Relaxed structures from a DFT study of CH2CC adsorbed on Al-terminated NiAl(100)

They can include metastable forms and reference structures, such as a clean host or a free molecule. Learned potentials proposed many of the starting structures, and made any amorphous part.

A slab (Al48C3H2Ni36), relaxed in rev-vdW-DF2 with the first 48 atoms held:
89
Lattice="10.3862 0 0 -3.9947 9.5872 0 0 0 25" pbc="T T F"
Al 1.997 0.4 6
Al 5.992 1.198 6
Al -0.399 1.997 6
Al 3.595 2.796 6
Al 7.59 3.595 6
Al 1.198 4.394 6
Al 5.193 5.193 6
Al -1.198 5.992 6
Al 2.796 6.791 6
Al 6.791 7.59 6
Al 0.399 8.389 6
Al 4.394 9.188 6
Ni 0 0 7.44
Ni 3.995 0.799 7.44
Ni 7.989 1.598 7.44
Ni 1.598 2.397 7.44
Ni 5.593 3.196 7.44
Ni -0.799 3.995 7.44
Ni 3.196 4.794 7.44
Ni 7.19 5.593 7.44
Ni 0.799 6.392 7.44
Ni 4.794 7.19 7.44
Ni -1.598 7.989 7.44
Ni 2.397 8.788 7.44
Al 1.997 0.4 8.881
Al 5.992 1.198 8.881
Al -0.399 1.997 8.881
Al 3.595 2.796 8.881
Al 7.59 3.595 8.881
Al 1.198 4.394 8.881
Al 5.193 5.193 8.881
Al -1.198 5.992 8.881
Al 2.796 6.791 8.881
Al 6.791 7.59 8.881
Al 0.399 8.389 8.881
Al 4.394 9.188 8.881
Ni 0 0 10.321
Ni 3.995 0.799 10.321
Ni 7.989 1.598 10.321
Ni 1.598 2.397 10.321
Ni 5.593 3.196 10.321
Ni -0.799 3.995 10.321
Ni 3.196 4.794 10.321
Ni 7.19 5.593 10.321
Ni 0.799 6.392 10.321
Ni 4.794 7.19 10.321
Ni -1.598 7.989 10.321
Ni 2.397 8.788 10.321
Al 1.986 0.42 11.751
Al 5.993 1.173 11.755
Al -0.392 2.022 11.76
Al 3.605 2.799 11.758
Al 7.618 3.611 11.763
Al 1.2 4.396 11.779
Al 5.202 5.19 11.774
Al -1.198 5.993 11.795
Al 2.799 6.785 11.786
Al 6.762 7.579 11.758
Al 0.396 8.384 11.776
Al 4.378 9.167 11.758
Ni 10.334 0.018 13.163
Ni 3.965 0.811 13.244
Ni 8.007 1.586 13.19
Ni 5.657 3.153 13.164
Ni 3.186 4.799 13.236
Ni 0.814 6.377 13.247
Ni -1.668 8.034 13.153
Ni 1.634 2.394 13.265
Ni -0.753 4.024 13.317
Ni 7.188 5.612 13.286
Ni 4.798 7.154 13.311
Ni 2.4 8.745 13.27
Al 1.933 0.398 14.618
Al 6.021 1.184 14.589
Al -0.414 1.975 14.599
Al 3.679 2.801 14.587
Al 7.609 3.565 14.604
Al 5.216 5.111 14.614
Al 6.784 7.652 14.62
Al 0.336 8.496 14.609
Al 4.384 9.202 14.614
Al 1.245 4.297 14.693
Al -1.289 6.022 14.702
Al 2.868 6.795 14.726
C 0.346 6.766 15.508
C 1.497 6.129 16.037
C 1.439 4.88 16.717
H 2.358 4.457 17.136
H 0.515 4.622 17.253

A slab (Al48C3H2Ni36), relaxed in rev-vdW-DF2 with the first 48 atoms held:
89
Lattice="10.3862 0 0 -3.9947 9.5872 0 0 0 25" pbc="T T F"
Al 1.997 0.4 6
Al 5.992 1.198 6
Al -0.399 1.997 6
Al 3.595 2.796 6
Al 7.59 3.595 6
Al 1.198 4.394 6
Al 5.193 5.193 6
Al -1.198 5.992 6
Al 2.796 6.791 6
Al 6.791 7.59 6
Al 0.399 8.389 6
Al 4.394 9.188 6
Ni 0 0 7.44
Ni 3.995 0.799 7.44
Ni 7.989 1.598 7.44
Ni 1.598 2.397 7.44
Ni 5.593 3.196 7.44
Ni -0.799 3.995 7.44
Ni 3.196 4.794 7.44
Ni 7.19 5.593 7.44
Ni 0.799 6.392 7.44
Ni 4.794 7.19 7.44
Ni -1.598 7.989 7.44
Ni 2.397 8.788 7.44
Al 1.997 0.4 8.881
Al 5.992 1.198 8.881
Al -0.399 1.997 8.881
Al 3.595 2.796 8.881
Al 7.59 3.595 8.881
Al 1.198 4.394 8.881
Al 5.193 5.193 8.881
Al -1.198 5.992 8.881
Al 2.796 6.791 8.881
Al 6.791 7.59 8.881
Al 0.399 8.389 8.881
Al 4.394 9.188 8.881
Ni 0 0 10.321
Ni 3.995 0.799 10.321
Ni 7.989 1.598 10.321
Ni 1.598 2.397 10.321
Ni 5.593 3.196 10.321
Ni -0.799 3.995 10.321
Ni 3.196 4.794 10.321
Ni 7.19 5.593 10.321
Ni 0.799 6.392 10.321
Ni 4.794 7.19 10.321
Ni -1.598 7.989 10.321
Ni 2.397 8.788 10.321
Al 2.023 0.395 11.751
Al 5.999 1.197 11.755
Al -0.398 1.995 11.762
Al 3.559 2.791 11.752
Al 7.58 3.62 11.772
Al 1.173 4.386 11.774
Al 5.186 5.223 11.768
Al -1.19 5.973 11.795
Al 2.812 6.809 11.783
Al 6.807 7.569 11.771
Al 0.408 8.38 11.787
Al 4.391 9.186 11.76
Ni -3.952 9.56 13.149
Ni 4.051 0.817 13.204
Ni 7.995 1.609 13.191
Ni 5.522 3.221 13.158
Ni 3.153 4.775 13.195
Ni 1.529 2.373 13.307
Ni -0.832 3.923 13.322
Ni 7.176 5.611 13.317
Ni 0.848 6.392 13.251
Ni 4.856 7.276 13.31
Ni -1.606 7.944 13.307
Ni 2.418 8.823 13.336
Al 2.061 0.393 14.529
Al 5.995 1.273 14.616
Al 3.571 2.793 14.597
Al 7.495 3.591 14.607
Al 1.198 4.398 14.623
Al 5.129 5.181 14.576
Al -1.153 5.941 14.622
Al 2.849 6.787 14.62
Al 0.406 8.397 14.624
Al 4.432 9.272 14.623
Al -0.449 1.975 14.688
Al 6.824 7.565 14.746
C 9.526 0.779 16.224
C 5.796 9.204 16.626
C 6.404 7.923 16.767
H 5.742 7.133 17.152
H -3.066 7.973 17.377
